compound & system & method & remark & result \\
\hline
the reaction CH3NCH2* → CH3NCH* + H* on Mo(110) & - & RPBE//rev-vdW-DF2 & not checked against measurements & reaction energy for separately adsorbed reactants and products -0.59 eV \\
elementary step Ru(C$_{2}$H$_{4}$)Cl(CO)$_{3}$* + * → RuCl(CO)$_{3}$* + C$_{2}$H$_{4}$* on Ru(0001) & - & optB88-vdW//rev-vdW-DF2 & this method puts whole depositions too far uphill; a ligand is bound by another atom than usual & reaction energy for separately adsorbed reactants and products -0.40 eV \\
Si(111), with one H on each top Si atom & etch step (*Si)SiI3 → *SiI + SiI2(g) (SiI2 leaving), 1.15 nm² cell & RPBE//r2SCAN+rVV10 & r2SCAN+rVV10 missed its lab check on desorption & reaction energy ΔE with the products at infinite separation 0.53 eV \\
the reaction CH3C(CH2)CH2* + O* → CH3C(CH)CH2* + OH* on W(110) & - & RPBE//rev-vdW-DF2 & not checked against measurements & reaction energy for separately adsorbed reactants and products 0.80 eV \\
the reaction CCHCHCCHC* → CCHCHC* + CHC* on Rh(111) precovered with 4.0 N per nm² & 1.01 nm² cell & rev-vdW-DF2 & not checked against measurements; the layer rearranges into a higher form than its reference, and a lower one may exist & reaction energy for separately adsorbed reactants and products 0.47 eV \\
OH-terminated amorphous SiO$_{2}$ (4.1 OH nm⁻²) & reaction O-H* + CoCp2 → O-Co(C5H5)* + CpH (CoCp2 = bis(cyclopentadienyl)cobalt) at a full inhibitor layer of bis(dimethylamino)dimethylsilane (bound by SiMe2(NMe2)2 + H* → SiC4H12N* + C2H7N; 2.1 per nm²), 1.45 nm² supercell & HSE06-D3(BJ)//r2SCAN+rVV10 & not checked against measurements; its electronic state is in doubt; one patch of a glass that a learned potential made; the slab has a lower form & reaction energy to the fully separated products, referenced to the separated reactants 0.84 eV \\
CH$_{3}$O(a) → CH$_{3}$(a) + O(a) on the Ir(111) facet & - & optB88-vdW//rev-vdW-DF2 & not checked against measurements & reaction energy for separately adsorbed reactants and products -0.45 eV \\
bare TiN(100) surface & reaction HfCl4 → HfCl3* + Cl* at a full inhibitor layer of butanal (bound by butanal → C4H7O* + ½ H2; 5.6 per nm²), 1.78 nm² supercell & r2SCAN+rVV10 & not checked against measurements; other bonds change too & E(adsorbed products) − E(separated reactants) -1.21 eV \\
MoO(OH)Br$_{2}$* → MoOBr$_{2}$* + OH* on Si-terminated tetragonal MoSi$_{2}$(112) & - & rev-vdW-DF2 & this method puts whole depositions too far uphill; the surface itself rearranges & reaction energy for separately adsorbed reactants and products -0.66 eV \\
β-Si$_{3}$N$_{4}$(0001) with surface densities of 6.0 NH$_{2}$/nm² and 6.0 NH/nm² & etch step (*N)2(*NH)Si(NH2) + HI(g) → (*N)2(*NH)SiI + NH3(g) (HI replacing NH2), 1.50 nm² surface cell & HSE06-D3(BJ)//r2SCAN+rVV10 & not checked against measurements & energy of the separated products relative to the separated reactants -0.48 eV; energy of the adsorbed products relative to the separated reactants, before desorption -0.76 eV; ΔE$_{des}$ of the gaseous product 0.28 eV \\